Relaxed structures from a DFT study of interstitial N at the Si core of the basal 30° Shockley partial in SiC (P63mc)

They can include metastable forms and reference structures, such as a clean host or a free molecule. Learned potentials proposed many of the starting structures, and made any amorphous part.

The defect in the dipole's cell (C448NSi448, charge +1), relaxed in r2SCAN:
897
Lattice="19.1785 -20.1684 -0.681 18.2296 20.1684 0.7312 0 0 12.3107" pbc="T T T"
Si 25.984 -2.015 -0.02
Si 11.866 0.264 0.043
C 19.039 -2.832 0.147
C 24.326 -2.789 0.112
Si 20.795 -2.193 0.112
C 15.39 -0.33 0.08
C 17.271 -17.957 0.197
Si 20.837 -17.331 0.2
C 20.894 -5.35 0.233
Si 19.098 -4.727 0.221
Si 15.485 -2.218 0.187
C 15.552 -15.435 0.287
C 20.888 -15.441 0.252
Si 19.114 -14.808 0.262
C 19.141 -12.912 0.291
C 24.502 -12.926 0.315
Si 15.585 -12.288 0.324
Si 20.925 -12.289 0.292
C 15.593 -10.404 0.323
C 20.933 -10.396 0.301
Si 17.369 -9.772 0.3
Si 22.713 -9.763 0.323
C 17.362 -7.879 0.28
C 22.706 -7.858 0.315
Si 15.581 -7.261 0.294
Si 20.916 -7.243 0.278
C 15.561 -5.376 0.266
Si 13.78 -4.756 0.307
Si 24.461 -4.686 0.267
C 13.739 -2.863 0.272
Si 10.249 -2.318 0.335
C 13.806 -12.905 0.362
C 10.258 -10.39 0.424
C 26.289 -10.405 0.387
Si 12.037 -9.774 0.373
C 12.034 -7.893 0.353
Si 10.254 -7.285 0.415
Si 26.286 -7.223 0.398
C 10.25 -5.413 0.419
C 26.286 -5.281 0.381
Si 28.074 -9.779 0.456
C 28.073 -7.862 0.489
Si 8.48 -4.784 0.495
C 8.487 -2.906 0.535
C 31.691 -5.361 0.613
Si 29.917 -4.729 0.564
C 29.945 -2.823 0.645
Si 8.667 0.247 0.592
C 3.224 -2.844 0.671
Si 5.001 -2.221 0.653
Si 31.783 -2.195 0.713
C 5.075 -0.326 0.751
Si 3.328 0.313 0.781
Si 35.427 0.322 0.846
C 31.879 -0.302 0.851
Si 30.14 0.34 0.919
C 3.426 2.204 0.877
Si 7.05 2.787 0.94
C 8.847 2.114 0.99
C 30.197 2.235 1.031
Si 33.741 2.846 0.966
C 7.09 4.685 0.998
Si 5.303 5.337 0.966
Si 7.112 7.856 1.042
Si 28.475 2.969 1.138
Si 10.697 5.293 1.123
Si 32.017 5.374 1.069
C 10.691 7.208 1.125
C 28.488 4.824 1.159
Si 26.709 5.425 1.232
C 26.708 7.3 1.226
Si 12.476 7.845 1.206
Si 28.488 7.906 1.168
C 12.471 9.745 1.217
Si 24.928 10.402 1.225
C 24.931 12.282 1.221
C 24.988 2.277 1.302
C 12.496 4.682 1.257
C 23.177 4.763 1.313
Si 16.075 5.349 1.324
Si 21.399 5.38 1.335
C 16.053 7.245 1.283
C 21.383 7.269 1.305
Si 17.828 7.876 1.303
Si 23.153 7.902 1.28
C 17.821 9.765 1.293
C 23.151 9.779 1.263
Si 14.256 10.383 1.265
Si 19.6 10.4 1.292
C 14.265 12.284 1.288
C 19.609 12.293 1.301
Si 12.488 12.909 1.258
Si 17.835 12.914 1.312
Si 23.162 12.91 1.269
C 17.861 14.804 1.346
C 23.177 14.793 1.302
Si 16.093 15.435 1.348
Si 21.415 15.432 1.34
Si 25.037 0.398 1.399
C 14.338 2.189 1.417
C 19.701 2.22 1.417
Si 12.521 2.784 1.351
Si 17.911 2.84 1.419
Si 23.211 2.882 1.358
C 17.863 4.727 1.353
C 16.143 17.332 1.411
Si 17.933 17.964 1.425
N 26.883 -2.094 1.463
C 23.323 -0.282 1.503
Si 19.794 0.326 1.52
C 18.006 19.859 1.502
Si 23.461 -2.163 1.648
C 18.051 -0.32 1.564
Si 14.447 0.298 1.594
C 19.932 -17.958 1.725
Si 18.169 -17.328 1.744
C 16.388 -2.846 1.725
C 21.711 -2.817 1.679
Si 18.14 -2.208 1.676
C 12.66 -0.352 1.69
C 18.216 -15.439 1.796
Si 16.447 -14.805 1.825
Si 21.793 -14.815 1.8
C 21.819 -12.915 1.829
Si 18.252 -12.29 1.834
C 18.26 -10.401 1.838
Si 20.038 -9.768 1.836
C 14.695 -7.881 1.843
C 20.03 -7.87 1.82
Si 18.245 -7.253 1.811
C 18.223 -5.364 1.773
C 23.582 -5.326 1.811
Si 16.437 -4.739 1.787
Si 21.773 -4.715 1.766
Si 12.825 -2.234 1.803
C 16.471 -12.913 1.854
Si 12.924 -12.275 1.911
Si 23.606 -12.296 1.851
C 12.928 -10.398 1.904
C 23.61 -10.397 1.869
Si 14.702 -9.772 1.864
Si 25.393 -9.769 1.916
C 25.388 -7.853 1.925
Si 12.913 -7.266 1.88
Si 23.596 -7.232 1.858
C 12.894 -5.38 1.863
Si 11.113 -4.758 1.941
C 11.066 -2.832 1.949
Si 9.366 -9.773 1.972
C 9.364 -7.898 1.959
Si 7.591 -7.275 2.02
C 7.6 -5.4 2.044
Si 27.261 -4.851 1.959
C 27.641 -2.999 2.035
Si 29.005 -7.283 2.051
C 29.048 -5.399 2.083
Si 5.841 -4.749 2.106
Si 7.666 -2.259 2.117
Si 32.604 -4.733 2.177
C 5.878 -2.855 2.166
Si 2.354 -2.208 2.221
C 7.826 -0.367 2.195
C 32.656 -2.832 2.252
Si 29.305 -2.175 2.308
Si 34.455 -2.203 2.28
C 2.422 -0.313 2.298
Si 0.672 0.32 2.322
Si 6.026 0.287 2.279
Si 27.627 0.526 2.321
C 34.528 -0.307 2.376
Si 32.772 0.33 2.415
C 6.125 2.175 2.447
Si 4.345 2.82 2.433
C 29.279 -0.311 2.483
C 32.846 2.218 2.501
C 4.394 4.714 2.49
Si 9.779 2.725 2.619
Si 31.094 2.862 2.568
C 9.791 4.644 2.626
C 31.124 4.748 2.614
Si 8.001 5.306 2.561
C 8.008 7.22 2.587
C 27.619 2.35 2.7
Si 29.37 5.419 2.69
C 29.377 7.295 2.699
Si 9.795 7.841 2.655
C 9.793 9.748 2.685
Si 25.853 2.926 2.815
C 25.828 4.795 2.79
Si 13.394 5.326 2.798
Si 24.053 5.404 2.836
C 13.377 7.227 2.762
C 18.721 7.257 2.848
C 24.043 7.286 2.816
Si 15.156 7.862 2.811
Si 20.493 7.888 2.843
Si 25.818 7.907 2.772
C 15.149 9.754 2.809
C 20.488 9.773 2.829
C 25.816 9.779 2.755
Si 11.584 10.37 2.752
Si 16.931 10.391 2.831
Si 22.264 10.405 2.808
C 11.599 12.268 2.784
C 16.941 12.288 2.846
C 22.271 12.292 2.811
Si 15.165 12.908 2.838
Si 20.5 12.916 2.841
C 11.605 2.135 2.893
C 22.35 2.239 2.917
Si 15.235 2.824 2.945
Si 20.568 2.855 2.942
C 15.189 4.713 2.864
C 20.524 4.741 2.886
Si 18.741 5.364 2.885
C 15.194 14.802 2.873
C 20.522 14.802 2.874
Si 18.757 15.435 2.894
C 26.012 -0.184 2.988
Si 22.428 0.348 3.028
C 17.033 2.207 2.967
C 18.802 17.33 2.953
C 15.398 -0.334 3.124
C 20.689 -0.306 3.078
Si 17.141 0.312 3.079
C 19.042 -2.832 3.229
C 24.453 -2.786 3.218
Si 20.799 -2.193 3.198
C 17.272 -17.956 3.275
Si 20.838 -17.332 3.275
C 20.888 -15.442 3.329
Si 19.114 -14.809 3.339
C 15.562 -5.376 3.34
C 20.894 -5.352 3.312
Si 19.099 -4.728 3.3
Si 24.486 -4.702 3.343
C 13.739 -2.867 3.328
Si 15.486 -2.222 3.252
Si 26.139 -2 3.327
Si 11.788 0.254 3.291
C 15.553 -15.435 3.364
C 13.806 -12.905 3.44
C 19.141 -12.913 3.368
C 24.499 -12.924 3.393
Si 15.585 -12.288 3.4
Si 20.925 -12.29 3.369
C 15.593 -10.404 3.397
C 20.932 -10.397 3.378
Si 12.038 -9.774 3.449
Si 17.369 -9.772 3.376
Si 22.713 -9.765 3.4
C 12.034 -7.893 3.43
C 17.362 -7.879 3.356
C 22.706 -7.86 3.392
Si 15.581 -7.261 3.372
Si 20.915 -7.245 3.357
Si 13.781 -4.758 3.38
C 10.258 -10.389 3.502
C 26.289 -10.408 3.466
Si 28.076 -9.787 3.537
Si 10.254 -7.286 3.483
Si 26.286 -7.256 3.486
C 10.248 -5.416 3.489
C 26.285 -5.346 3.463
C 28.076 -7.876 3.567
Si 8.477 -4.79 3.583
C 8.474 -2.917 3.646
Si 10.227 -2.317 3.596
C 31.71 -5.373 3.696
Si 29.949 -4.736 3.666
C 3.224 -2.843 3.742
Si 5.003 -2.22 3.722
C 30.081 -2.839 3.81
Si 31.839 -2.193 3.836
C 5.084 -0.326 3.794
Si 3.331 0.313 3.838
Si 8.592 0.262 3.841
Si 35.431 0.322 3.926
C 31.877 -0.295 3.953
Si 30.119 0.361 4.025
C 3.429 2.203 3.952
Si 7.036 2.802 4.025
Si 33.743 2.847 4.044
Si 5.299 5.341 4.045
C 8.812 2.138 4.086
C 30.208 2.241 4.114
C 7.082 4.695 4.077
Si 32.019 5.375 4.146
Si 7.111 7.854 4.121
C 10.216 -0.507 4.158
Si 28.474 2.926 4.221
C 28.485 4.8 4.239
Si 10.699 5.293 4.197
C 10.692 7.208 4.203
Si 28.488 7.909 4.246
C 12.502 4.686 4.329
Si 26.713 5.421 4.311
C 26.71 7.298 4.304
Si 12.476 7.843 4.287
C 12.473 9.742 4.302
C 23.151 9.779 4.34
Si 14.258 10.38 4.345
Si 24.928 10.403 4.302
C 24.932 12.283 4.298
Si 12.495 12.901 4.338
Si 23.162 12.911 4.345
C 24.988 2.286 4.383
Si 12.534 2.794 4.423
Si 23.212 2.883 4.435
C 17.861 4.726 4.431
C 23.178 4.763 4.39
Si 16.073 5.347 4.403
Si 21.399 5.381 4.412
C 16.052 7.244 4.362
C 21.383 7.27 4.383
Si 17.828 7.876 4.381
Si 23.153 7.901 4.357
C 17.821 9.764 4.371
Si 19.6 10.4 4.37
C 14.27 12.28 4.369
C 19.609 12.292 4.379
Si 17.836 12.913 4.391
C 17.863 14.803 4.425
C 23.178 14.793 4.375
Si 16.096 15.435 4.429
Si 21.415 15.432 4.416
Si 25.08 0.414 4.502
C 14.354 2.191 4.489
C 19.697 2.219 4.495
Si 17.908 2.838 4.497
C 16.147 17.331 4.494
Si 17.935 17.964 4.505
C 18.033 -0.318 4.644
C 23.349 -0.281 4.569
Si 19.784 0.325 4.6
C 18.009 19.859 4.582
C 21.732 -2.818 4.749
Si 23.492 -2.165 4.744
C 12.844 -0.367 4.746
Si 14.531 0.297 4.655
C 19.935 -17.959 4.803
Si 18.17 -17.329 4.823
Si 21.782 -4.717 4.84
C 16.377 -2.842 4.804
C 27.216 -2.728 4.844
Si 18.134 -2.207 4.754
C 18.216 -15.439 4.874
Si 16.447 -14.805 4.904
Si 21.789 -14.812 4.878
C 16.47 -12.912 4.932
C 21.817 -12.914 4.907
Si 18.252 -12.29 4.912
Si 23.605 -12.297 4.93
C 18.259 -10.401 4.915
C 23.609 -10.398 4.947
Si 14.707 -9.777 4.942
Si 20.037 -9.768 4.914
C 14.706 -7.894 4.92
C 20.029 -7.871 4.897
Si 18.244 -7.253 4.889
Si 23.597 -7.235 4.935
C 12.927 -5.419 4.94
C 18.22 -5.364 4.85
C 23.588 -5.332 4.882
Si 16.432 -4.738 4.865
Si 12.87 -2.261 4.877
Si 12.925 -12.274 4.988
C 12.929 -10.397 4.981
Si 9.367 -9.769 5.05
Si 25.393 -9.772 4.999
C 9.367 -7.89 5.038
C 25.386 -7.861 5.01
Si 12.93 -7.286 4.957
Si 11.153 -4.838 5.015
Si 27.202 -4.676 4.984
C 11.165 -3.009 5.018
Si 7.59 -7.276 5.099
Si 28.974 -7.24 5.124
C 7.592 -5.404 5.125
C 28.985 -5.327 5.148
Si 5.831 -4.755 5.184
C 5.845 -2.869 5.245
Si 7.603 -2.251 5.199
Si 32.612 -4.732 5.261
Si 2.361 -2.208 5.3
Si 29.07 -2.144 5.256
C 7.614 -0.357 5.296
C 32.691 -2.836 5.353
Si 34.469 -2.202 5.372
C 2.441 -0.312 5.375
Si 0.68 0.319 5.401
Si 5.929 0.303 5.371
C 29.173 -0.263 5.529
C 34.539 -0.306 5.455
Si 32.788 0.335 5.489
C 6.101 2.189 5.527
Si 4.334 2.832 5.513
C 32.852 2.222 5.581
Si 31.1 2.866 5.645
C 4.388 4.721 5.568
Si 8.002 5.307 5.638
Si 9.798 2.738 5.687
C 9.796 4.651 5.703
C 31.127 4.752 5.691
C 8.009 7.22 5.665
Si 9.795 7.841 5.735
C 27.59 2.375 5.772
Si 29.372 5.422 5.758
C 13.375 7.225 5.842
C 29.378 7.297 5.773
Si 25.818 7.91 5.848
C 9.792 9.747 5.765
C 25.817 9.782 5.832
Si 11.575 10.382 5.83
C 10.243 -0.516 5.897
Si 25.837 2.944 5.891
C 15.187 4.712 5.945
C 25.822 4.807 5.87
Si 13.392 5.322 5.88
Si 24.049 5.409 5.914
C 18.721 7.257 5.926
C 24.042 7.29 5.893
Si 15.155 7.861 5.89
Si 20.493 7.888 5.92
C 15.149 9.754 5.889
C 20.488 9.773 5.907
Si 16.931 10.391 5.909
Si 22.265 10.406 5.885
C 11.578 12.293 5.859
C 16.941 12.287 5.925
C 22.272 12.294 5.888
Si 15.167 12.908 5.918
Si 20.501 12.916 5.919
C 25.945 -0.278 6.02
C 11.636 2.153 5.953
C 17.03 2.207 6.048
C 22.351 2.236 5.992
Si 15.23 2.823 6.025
Si 20.569 2.854 6.018
C 20.525 4.74 5.963
Si 18.742 5.363 5.962
C 15.199 14.8 5.955
C 20.524 14.803 5.952
Si 18.759 15.436 5.974
C 18.806 17.331 6.034
C 20.695 -0.308 6.149
Si 22.438 0.344 6.096
Si 27.592 0.56 6.134
C 15.388 -0.33 6.234
Si 11.866 0.264 6.198
Si 17.135 0.313 6.175
C 19.046 -2.833 6.3
C 24.432 -2.795 6.312
Si 15.483 -2.219 6.341
Si 20.807 -2.195 6.271
Si 26.202 -2.125 6.325
C 17.272 -17.956 6.355
Si 20.837 -17.332 6.356
C 15.552 -15.434 6.444
C 20.887 -15.441 6.407
Si 19.114 -14.808 6.418
C 19.141 -12.913 6.446
Si 20.925 -12.29 6.447
C 17.361 -7.88 6.435
Si 15.581 -7.261 6.449
Si 20.916 -7.244 6.433
C 15.56 -5.376 6.421
C 20.897 -5.352 6.386
Si 19.101 -4.728 6.375
Si 24.474 -4.696 6.424
C 13.737 -2.863 6.426
C 13.806 -12.904 6.518
C 24.502 -12.926 6.471
Si 15.585 -12.288 6.48
C 15.593 -10.404 6.478
C 20.932 -10.397 6.456
C 26.29 -10.406 6.545
Si 12.038 -9.773 6.528
Si 17.368 -9.772 6.455
Si 22.713 -9.764 6.478
C 12.034 -7.892 6.508
C 22.706 -7.859 6.47
C 26.285 -5.295 6.515
Si 13.779 -4.756 6.462
Si 10.249 -2.318 6.49
C 10.259 -10.389 6.579
Si 28.074 -9.775 6.613
C 28.07 -7.858 6.642
Si 10.254 -7.285 6.57
Si 26.288 -7.217 6.553
C 10.25 -5.413 6.574
Si 8.48 -4.784 6.65
Si 29.908 -4.703 6.722
C 8.486 -2.906 6.691
Si 8.667 0.247 6.747
C 31.682 -5.353 6.768
C 3.224 -2.844 6.827
C 29.952 -2.804 6.794
Si 5.001 -2.221 6.809
Si 31.775 -2.191 6.872
C 5.075 -0.326 6.907
Si 3.328 0.313 6.937
C 31.885 -0.297 7.007
Si 35.43 0.323 7.006
C 3.426 2.204 7.033
Si 30.149 0.348 7.081
C 8.847 2.114 7.145
Si 7.05 2.787 7.095
Si 33.743 2.847 7.124
Si 5.303 5.337 7.122
C 30.201 2.243 7.184
C 7.09 4.685 7.154
Si 32.018 5.376 7.226
Si 7.113 7.856 7.199
Si 28.48 2.977 7.293
C 28.49 4.83 7.313
Si 10.698 5.294 7.279
C 10.691 7.209 7.283
Si 28.489 7.908 7.323
C 12.496 4.682 7.413
Si 26.711 5.431 7.387
C 16.053 7.245 7.44
C 26.709 7.304 7.381
Si 12.474 7.848 7.365
Si 23.153 7.902 7.435
C 12.468 9.75 7.378
C 17.821 9.765 7.45
C 23.151 9.78 7.418
Si 14.254 10.386 7.422
Si 19.6 10.4 7.448
Si 24.928 10.402 7.38
C 14.26 12.288 7.445
C 24.931 12.282 7.377
Si 12.481 12.917 7.414
Si 23.162 12.91 7.425
C 24.992 2.261 7.453
Si 12.521 2.784 7.507
Si 23.214 2.875 7.511
C 17.862 4.728 7.508
C 23.179 4.759 7.467
Si 16.074 5.349 7.48
Si 21.4 5.379 7.49
C 21.383 7.268 7.461
Si 17.828 7.876 7.459
C 19.609 12.293 7.457
Si 17.836 12.914 7.469
C 17.863 14.803 7.504
C 23.178 14.793 7.457
Si 16.096 15.436 7.509
Si 21.416 15.432 7.496
Si 25.059 0.365 7.566
C 14.337 2.189 7.573
C 19.697 2.22 7.57
Si 17.909 2.84 7.573
C 16.153 17.332 7.581
Si 17.937 17.964 7.587
C 18.047 -0.321 7.716
C 23.33 -0.289 7.656
Si 14.446 0.298 7.749
Si 19.789 0.326 7.672
C 18.009 19.86 7.66
C 21.721 -2.819 7.829
Si 18.136 -2.209 7.826
Si 23.486 -2.173 7.815
C 12.659 -0.352 7.845
C 19.933 -17.958 7.881
Si 18.169 -17.327 7.901
C 18.223 -5.365 7.926
Si 16.437 -4.739 7.94
Si 21.777 -4.716 7.919
C 16.385 -2.847 7.877
C 27.208 -2.717 7.947
C 18.216 -15.439 7.952
Si 16.447 -14.805 7.982
Si 21.793 -14.814 7.955
C 16.471 -12.913 8.01
C 21.819 -12.914 7.984
Si 18.252 -12.29 7.99
Si 23.607 -12.294 8.007
C 18.26 -10.401 7.993
C 23.611 -10.394 8.024
Si 14.703 -9.771 8.02
Si 20.038 -9.768 7.991
C 14.695 -7.881 7.998
C 20.03 -7.871 7.974
Si 12.913 -7.266 8.035
Si 18.245 -7.253 7.966
Si 23.597 -7.23 8.013
C 12.894 -5.38 8.018
C 23.581 -5.331 7.964
Si 12.825 -2.234 7.958
Si 12.924 -12.274 8.067
C 12.928 -10.398 8.059
Si 9.366 -9.772 8.127
Si 25.395 -9.761 8.073
C 9.364 -7.898 8.115
C 25.39 -7.844 8.08
Si 11.113 -4.758 8.096
Si 27.195 -4.655 8.063
C 11.065 -2.832 8.104
Si 7.592 -7.275 8.176
Si 28.97 -7.227 8.2
C 7.6 -5.4 8.2
C 28.978 -5.317 8.222
Si 5.842 -4.749 8.262
Si 32.59 -4.724 8.333
C 5.878 -2.855 8.321
Si 7.666 -2.259 8.273
Si 29.056 -2.153 8.324
C 32.637 -2.827 8.411
Si 2.356 -2.207 8.379
Si 34.442 -2.201 8.44
C 7.826 -0.367 8.351
Si 6.026 0.287 8.435
C 2.423 -0.312 8.454
C 34.524 -0.306 8.533
Si 0.672 0.32 8.479
Si 27.627 0.559 8.494
C 29.265 -0.289 8.621
Si 32.767 0.33 8.572
C 6.125 2.175 8.602
Si 4.345 2.82 8.588
C 4.394 4.714 8.645
C 32.845 2.219 8.658
Si 31.093 2.863 8.726
Si 8.001 5.307 8.717
C 8.009 7.221 8.743
Si 9.779 2.726 8.775
C 9.79 4.645 8.782
C 31.124 4.75 8.77
Si 29.37 5.421 8.846
Si 9.794 7.846 8.812
C 9.789 9.754 8.841
C 27.612 2.375 8.853
C 25.826 4.804 8.94
C 13.376 7.229 8.918
C 29.377 7.297 8.855
Si 25.818 7.909 8.927
C 25.816 9.781 8.911
Si 11.573 10.389 8.907
C 11.573 12.299 8.937
C 11.605 2.135 9.049
Si 25.845 2.938 8.959
C 15.189 4.713 9.02
C 20.522 4.741 9.04
Si 13.394 5.327 8.954
Si 18.741 5.364 9.039
Si 24.05 5.407 8.99
C 18.72 7.257 9.003
C 24.042 7.289 8.97
Si 15.155 7.864 8.967
Si 20.492 7.889 8.998
C 15.147 9.758 8.966
C 20.488 9.773 8.984
Si 16.929 10.394 8.986
Si 22.264 10.406 8.963
C 16.937 12.291 9.002
C 22.271 12.292 8.966
Si 15.159 12.913 8.994
Si 20.501 12.916 8.996
C 15.184 14.807 9.029
C 20.523 14.802 9.03
C 26.032 -0.232 9.114
C 17.033 2.207 9.122
C 22.344 2.24 9.066
Si 15.234 2.824 9.1
Si 20.565 2.855 9.094
Si 18.758 15.436 9.051
C 18.805 17.33 9.114
C 20.679 -0.307 9.225
Si 17.14 0.312 9.233
Si 22.417 0.348 9.171
Si 20.785 -2.195 9.34
C 15.397 -0.335 9.279
C 17.27 -17.957 9.431
Si 20.838 -17.332 9.431
C 19.032 -2.834 9.377
C 24.429 -2.779 9.388
Si 15.485 -2.222 9.406
Si 26.211 -2.098 9.39
Si 11.788 0.254 9.447
C 15.552 -15.435 9.521
C 20.889 -15.441 9.485
Si 19.114 -14.808 9.495
C 19.141 -12.913 9.524
C 24.5 -12.922 9.548
Si 20.926 -12.289 9.524
C 20.933 -10.397 9.534
Si 17.369 -9.772 9.532
C 17.362 -7.879 9.511
C 22.706 -7.86 9.547
Si 15.582 -7.261 9.527
Si 20.915 -7.245 9.511
C 15.562 -5.376 9.495
C 20.892 -5.354 9.464
Si 13.781 -4.758 9.535
Si 19.097 -4.729 9.453
Si 24.473 -4.686 9.5
C 13.739 -2.867 9.483
C 13.806 -12.905 9.596
Si 15.585 -12.288 9.556
C 15.593 -10.404 9.553
C 26.289 -10.401 9.621
Si 12.038 -9.774 9.605
Si 22.713 -9.764 9.556
C 12.034 -7.893 9.586
Si 10.254 -7.286 9.638
Si 26.288 -7.209 9.629
C 10.249 -5.416 9.645
C 26.282 -5.289 9.597
C 10.258 -10.388 9.658
Si 28.073 -9.77 9.689
C 28.069 -7.853 9.719
Si 8.477 -4.79 9.739
C 31.674 -5.351 9.846
Si 29.896 -4.699 9.801
C 8.474 -2.917 9.801
Si 10.228 -2.317 9.751
C 3.226 -2.843 9.899
C 29.923 -2.802 9.886
Si 5.004 -2.22 9.878
C 5.084 -0.326 9.95
Si 31.748 -2.187 9.954
Si 3.332 0.313 9.994
Si 8.593 0.262 9.996
C 31.856 -0.294 10.102
Si 35.428 0.322 10.081
C 3.429 2.203 10.107
Si 30.098 0.354 10.171
C 8.812 2.138 10.241
Si 7.036 2.802 10.18
Si 33.741 2.846 10.2
C 7.082 4.696 10.233
Si 5.3 5.343 10.2
C 10.216 -0.507 10.313
C 30.199 2.239 10.268
Si 32.018 5.374 10.303
Si 7.112 7.859 10.276
Si 28.469 2.931 10.38
C 28.483 4.804 10.395
Si 10.699 5.295 10.353
C 10.692 7.21 10.358
Si 12.475 7.849 10.441
Si 28.488 7.909 10.402
C 24.979 2.3 10.514
C 12.502 4.687 10.484
C 23.174 4.768 10.544
Si 26.711 5.423 10.465
C 16.052 7.244 10.516
C 21.382 7.271 10.538
C 26.709 7.299 10.459
Si 17.828 7.877 10.536
Si 23.153 7.903 10.512
C 12.467 9.752 10.454
C 17.821 9.765 10.526
C 23.151 9.78 10.496
Si 14.252 10.387 10.499
Si 19.599 10.401 10.525
Si 24.928 10.403 10.457
C 14.257 12.29 10.522
C 19.608 12.293 10.534
C 24.932 12.284 10.453
Si 12.477 12.92 10.491
Si 17.834 12.915 10.545
Si 23.162 12.911 10.5
C 23.178 14.793 10.53
Si 25.06 0.429 10.59
C 14.354 2.191 10.645
C 19.697 2.219 10.65
Si 12.534 2.794 10.578
Si 23.207 2.888 10.582
C 17.861 4.727 10.586
Si 16.073 5.348 10.558
Si 21.397 5.383 10.567
C 17.859 14.805 10.58
Si 16.091 15.437 10.583
Si 21.416 15.432 10.571
C 16.139 17.332 10.648
C 23.327 -0.274 10.703
Si 17.908 2.838 10.652
Si 17.931 17.964 10.661
C 18.006 19.86 10.738
C 18.031 -0.319 10.799
Si 14.532 0.297 10.811
Si 19.781 0.325 10.752
C 21.69 -2.818 10.891
Si 18.131 -2.207 10.907
Si 23.432 -2.161 10.855
C 12.844 -0.367 10.902
C 19.935 -17.959 10.958
Si 18.17 -17.329 10.977
C 18.216 -15.439 11.029
Si 21.79 -14.81 11.033
Si 18.244 -7.253 11.044
C 18.22 -5.363 11.005
C 23.581 -5.332 11.039
Si 16.432 -4.737 11.02
Si 21.773 -4.715 10.993
C 16.376 -2.843 10.958
C 27.162 -2.709 11.046
Si 12.87 -2.261 11.032
Si 16.447 -14.805 11.059
C 16.471 -12.912 11.088
C 21.818 -12.912 11.062
Si 12.924 -12.274 11.144
Si 18.252 -12.289 11.067
Si 23.606 -12.294 11.085
C 12.929 -10.397 11.137
C 18.26 -10.401 11.071
C 23.611 -10.393 11.103
Si 14.707 -9.777 11.097
Si 20.038 -9.768 11.069
Si 25.395 -9.762 11.15
C 14.706 -7.894 11.076
C 20.029 -7.87 11.053
Si 12.93 -7.286 11.113
Si 23.595 -7.23 11.088
C 12.928 -5.419 11.096
Si 9.367 -9.769 11.205
C 9.367 -7.89 11.193
C 25.39 -7.842 11.157
Si 11.154 -4.838 11.171
Si 27.183 -4.645 11.15
C 11.166 -3.009 11.173
Si 7.59 -7.276 11.255
Si 28.968 -7.229 11.278
C 7.592 -5.404 11.28
C 28.971 -5.315 11.305
Si 5.832 -4.755 11.34
Si 32.594 -4.731 11.406
C 5.846 -2.869 11.401
Si 7.603 -2.251 11.355
Si 29.006 -2.138 11.416
C 32.641 -2.833 11.478
Si 2.361 -2.208 11.454
Si 34.444 -2.201 11.513
C 7.615 -0.357 11.452
C 2.441 -0.312 11.53
Si 5.93 0.304 11.526
C 34.528 -0.307 11.606
Si 0.679 0.319 11.555
Si 32.776 0.331 11.637
C 29.152 -0.264 11.686
C 6.101 2.189 11.682
C 32.846 2.218 11.735
Si 4.334 2.832 11.668
C 4.388 4.722 11.723
Si 9.798 2.739 11.842
Si 31.094 2.862 11.799
C 31.124 4.748 11.847
Si 8.002 5.308 11.793
C 8.009 7.222 11.82
C 27.583 2.371 11.926
C 9.796 4.652 11.858
Si 29.37 5.421 11.915
C 29.377 7.296 11.929
Si 9.795 7.844 11.888
C 9.79 9.753 11.917
Si 25.83 2.942 12.035
C 25.818 4.806 12.022
Si 13.392 5.323 12.034
C 13.376 7.225 11.994
C 24.041 7.29 12.048
Si 15.155 7.862 12.044
Si 25.818 7.909 12.004
C 15.148 9.756 12.041
C 25.817 9.782 11.988
Si 11.573 10.387 11.984
Si 22.264 10.406 12.04
C 11.573 12.299 12.016
C 22.272 12.294 12.044
C 10.243 -0.516 12.053
C 25.871 -0.194 12.119
C 11.636 2.153 12.108
C 22.353 2.242 12.146
C 15.188 4.712 12.1
C 20.524 4.741 12.118
Si 18.741 5.364 12.117
Si 24.047 5.41 12.068
C 18.721 7.257 12.08
Si 20.493 7.889 12.076
C 20.488 9.773 12.062
Si 16.93 10.393 12.063
C 16.938 12.29 12.079
Si 15.162 12.911 12.07
Si 20.501 12.917 12.073
C 15.187 14.805 12.105
C 20.524 14.803 12.107
Si 18.758 15.437 12.127
Si 22.433 0.35 12.241
C 17.031 2.207 12.204
Si 15.231 2.823 12.181
Si 20.569 2.855 12.173
C 18.805 17.331 12.187
C 20.692 -0.306 12.303
Si 17.137 0.313 12.332
Si 27.564 0.552 12.284
